| Formula | Case | Method | Remark | Result |
|---|---|---|---|---|
| Nb-substituted 2H-MoS2 (P63/mmc, 2% of Mo replaced, N_Nb = 3.7×10²⁰ cm⁻³) | bulk layered crystal, periodic array of neutral dopants, at the undoped r2SCAN+rVV10 lattice | r²SCAN+rVV10 | not checked against measurements | mean linear lattice strain if the cell were freed -0.042 %; lattice strain along c if the cell were freed -0.459 %; lattice strain perpendicular to c if the cell were freed 0.166 %; linear lattice strain per dopant density -1.14 Å³; calculated change in the band gap from the dopants' lattice strain alone -0.028 eV |
| 2H-MoTe2 (P63/mmc) with Nb on 3.12% of the Mo sites (4.1×10²⁰ cm⁻³) | bulk layered crystal, periodic array of neutral dopants, at the undoped r2SCAN+rVV10 lattice | r²SCAN+rVV10 | not checked against measurements; rough, as the carriers share unlike valleys | mean linear lattice strain if the cell were freed -0.012 %; lattice strain along c if the cell were freed -0.469 %; lattice strain perpendicular to c if the cell were freed 0.217 %; linear lattice strain per dopant density -0.28 Å³; calculated change in the band gap from the dopants' lattice strain alone -0.030 eV |
| heavily doped InP (F-43m) with 3.12% substitution of In by C ([C] = 6.1×10²⁰ cm⁻³) | periodic array of neutral dopants, at the undoped r2SCAN+rVV10 lattice, site symmetry 3m | r2SCAN meta-GGA | not checked against measurements; another form is close in energy, and other methods may prefer it | mean linear lattice strain if the cell were freed -0.569 %; linear lattice strain per dopant density -9.28 Å³; calculated change in the band gap from the dopants' lattice strain alone 0.100 eV |
| β-Ga2O3 (C2/m) containing Zr_Ga defects at 9.5×10²⁰ cm⁻³ (2.5% of all Ga sites) | periodic array of neutral dopants, site beside 6 O, at the undoped r2SCAN lattice | r2SCAN meta-GGA | not checked against measurements | mean linear lattice strain if the cell were freed 0.469 %; lattice strain along a if the cell were freed 0.533 %; lattice strain along b if the cell were freed 0.485 %; lattice strain normal to a and b if the cell were freed 0.389 %; linear lattice strain per dopant density 4.93 Å³; calculated change in the band gap from the dopants' lattice strain alone -0.112 eV |
| GaN (space group P63mc) doped with 1.2×10²¹ cm⁻³ Zn (2.78% of the Ga sublattice) | periodic array of neutral dopants, at the undoped r2SCAN lattice | r2SCAN meta-GGA | not checked against measurements | mean linear lattice strain if the cell were freed 0.043 %; lattice strain along c if the cell were freed 0.136 %; lattice strain perpendicular to c if the cell were freed -0.003 %; linear lattice strain per dopant density 0.36 Å³; calculated change in the band gap from the dopants' lattice strain alone -0.013 eV |
| InGaZnO4:Zr (R3m, 25% substitution on the Zn site, [Zr] = 3.1×10²¹ cm⁻³) | crystal with Ga and Zn in separate layers, periodic array of neutral dopants, at the undoped r2SCAN lattice | r2SCAN meta-GGA | not checked against measurements | mean linear lattice strain if the cell were freed 1.658 %; lattice strain along c if the cell were freed 2.402 %; lattice strain perpendicular to c if the cell were freed 1.286 %; linear lattice strain per dopant density 5.41 Å³; calculated change in the band gap from the dopants' lattice strain alone -0.211 eV |
| rhombohedral (R3m) InGaZnO4 in which 6.25% of the Ga is replaced by Al ([Al] = 7.7×10²⁰ cm⁻³) | crystal with Ga and Zn in separate layers, periodic array of neutral dopants, at the undoped r2SCAN lattice | r2SCAN meta-GGA | not checked against measurements | mean linear lattice strain if the cell were freed -0.095 %; lattice strain along c if the cell were freed -0.039 %; lattice strain perpendicular to c if the cell were freed -0.123 %; linear lattice strain per dopant density -1.24 Å³; calculated change in the band gap from the dopants' lattice strain alone 0.010 eV |
| rhombohedral (R3m) InGaZnO4 in which 6.25% of the Ga is replaced by Zr ([Zr] = 7.7×10²⁰ cm⁻³) | crystal with Ga and Zn in separate layers, periodic array of neutral dopants, at the undoped r2SCAN lattice | r2SCAN meta-GGA | not checked against measurements | mean linear lattice strain if the cell were freed 0.354 %; lattice strain along c if the cell were freed 0.345 %; lattice strain perpendicular to c if the cell were freed 0.358 %; linear lattice strain per dopant density 4.61 Å³; calculated change in the band gap from the dopants' lattice strain alone -0.041 eV |